DFT-PBEsol gives a sheet of BN (-2.4% uniaxial strain along a shortest lattice vector) (remark: doubtful: it includes the strain energy of another functional's geometry) an E_strain of 10.45 meV per atom.
DFT-PBE predicts that anatase TiO2 (under biaxial strain of +2% in the (001) plane, other dimensions fixed) has an E_strain of 13.02 meV per atom and an avg. in-plane stress (+ = tension) of 8.395 GPa.
SevenNet-0 (machine-learned potential) gives MnCo3 (R-3m, rhombohedral) (under biaxial strain of -1.5% in the (0001) plane, other dimensions fixed) an E_strain of 7.441 meV per atom and an avg. in-plane stress (+ = tension) of -8.655 GPa.
PET-MAD-S 1.6 (machine-learned potential) predicts that MoB2 (P63/mmc, hexagonal) (uniaxial [1-100] strain of +2.25%) has an E_strain of 6.514 meV per atom and a uniaxial normal stress (compression negative) of 10.00 GPa.
PET-OMat-S (machine-learned potential) gives a sheet of In3GaTe4 (+1.5% biaxial strain in its plane) an E_strain of 3.098 meV per atom and a mean in-plane 2D stress (positive = tensile) of 0.785 N/m.
EAM (force field) gives CoAg2Al (P3m1, trigonal) (uniaxial [11-20] strain of +1.5%) an E_strain of 1.275 meV per atom and a uniaxial normal stress (compression negative) of 1.715 GPa.
rigid-ion Morse (force field) gives SrCaTi2O6 (P4mm) (+3.6% biaxial strain in the (001) plane, other dimensions held) (remark: doubtful) an E_strain of 33.14 meV per atom and an avg. in-plane stress (+ = tension) of 11.38 GPa.
DFT-PBEsol gives zinc-blende GaSb (under biaxial strain of +2% in the (001) plane, other dimensions fixed) an E_strain of 7.034 meV per atom and an avg. in-plane stress (+ = tension) of 2.114 GPa.
PBE+D3(BJ) gives KLiHI (P4mm, tetragonal) (under biaxial strain of +3% in the (100) plane, other dimensions fixed) an E_strain of 7.033 meV per atom and an avg. in-plane stress (+ = tension) of 1.326 GPa.
MACE-MPA-0+D3(BJ) (machine-learned potential) gives In2Ga2SSe3 (P3m1) (-2% biaxial strain in the (0001) plane) an E_strain of 6.834 meV per atom and an avg. in-plane stress (+ = tension) of -2.109 GPa.
MEAM (force field) predicts that FeCoNi (P3m1, trigonal) (uniaxial [0001] strain of -1%) has an E_strain of 0.935 meV per atom and a uniaxial normal stress (compression negative) of -2.643 GPa.
SevenNet-0 (machine-learned potential) predicts that CrNiTe2 (P-3m1) (-1.5% uniaxial strain along [11-20]) has an E_strain of -8.088 meV per atom and a uniaxial normal stress (compression negative) of 2.345 GPa.
DFT-PBE gives RbLaS2 (R-3m, rhombohedral) ((0001) biaxial strain, ε = +2%) an E_strain of 6.092 meV per atom and an avg. in-plane stress (+ = tension) of 1.586 GPa.
rigid-ion Morse (force field) gives ordered Ge0.5Si0.5O2 (C2, monoclinic) ((001) biaxial strain, ε = +0.8%) an E_strain of 0.807 meV per atom and an avg. in-plane stress (+ = tension) of 0.909 GPa.
MACE-MPA-0 (machine-learned potential) gives SnGe2SiO8 (P2/m) (+0.5% biaxial strain in the (001) plane) an E_strain of 0.539 meV per atom and an avg. in-plane stress (+ = tension) of 1.714 GPa.
PET-OMat-S (machine-learned potential) predicts that Sr2ZrVO6 (P4/mmm, tetragonal) ((001) biaxial strain, ε = +3%) has an E_strain of 21.69 meV per atom and an avg. in-plane stress (+ = tension) of 8.006 GPa.